hexagonal HfMgB4 (space group P6/mmm, No. 191) by phonons alone in r²SCAN, at 300 K -> electron MFP at 300 K from r²SCAN 28.5 nm
hexagonal Zn3Ag (space group P-6m2, No. 187) by phonons alone in r²SCAN, at 300 K -> electron MFP at 300 K from r²SCAN 16.6 nm